DFT results

When titanium niobium silicide (Ti<sub>3</sub>Nb<sub>3</sub>Si<sub>4</sub>) in Amm2 is calculated with PBEsol, the ΔH<sub>f</sub> is -0.81 eV/atom.
We ran TM on In2GaAlAs4 in P3m1 and found that its computed minimum direct band gap is 0.245 eV.
We ran r2SCAN on K2AgF5 in P4/mmm and found that its electronic density of states near the Fermi level (within about 0.4 eV) is 0.424 states/eV per atom and its ω<sub>max</sub>(Γ) of the simulation cell is 525.4 cm^-1.
We ran PBEsol+D3(BJ) on titanium selenide (TiSe) in P6<sub>3</sub>/mmc (ε = +1% along [0001], all other strain components zero) and found that its wavenumber of the lowest-lying optical phonon at the Brillouin zone centre (negative if imaginary) is 181.3 cm^-1.
We ran PBEsol on strontium sulfide (SrS<sub>3</sub>) in P-42<sub>1</sub>m and found that its ε<sub>s</sub> is 14.2.
We ran MACE-MPA-0 (machine-learned potential) on Be<sub>4</sub>Te<sub>3</sub>O in P-43m and found that its shear modulus (VRH average) is 34.41 GPa, its polycrystalline Young's modulus (Hill) is 91.44 GPa, its c<sub>11</sub> is 118.0 GPa, its c<sub>12</sub> is 74.33 GPa, its c<sub>44</sub> is 46.68 GPa and its polycrystalline Poisson's ratio ν (Hill average) is 0.329.
We ran HSE06 on Sr<sub>2</sub>Cd<sub>2</sub>SiGe in P4mm (using the Sr<sub>2</sub>Mg<sub>2</sub>SiGe cell parameters) and found that its computed bandgap energy is 0.00 eV.
When cesium scandium sulfide (CsScS<sub>2</sub>) in P6<sub>3</sub>/mmc (uniaxial [1-100] strain of -3%) is calculated with rVV10, the volume is 25.6 Å³ per atom.